| crystal | space group | method | density of electronic states g(E) within roughly 0.2 eV on either side of the Fermi level [states/eV per atom] |
|---|---|---|---|
| Ni4InGe (nickel indium germanide) | P-6m2 | revTPSS | 0.623 |